DFT results

crystal & symmetry & method & occupied S 3p band center relative to the Fermi level [eV] \\
\hline
Eu$_2$CuS$_3$ & No. 62 & DFT (r2SCAN) & -3.08 \\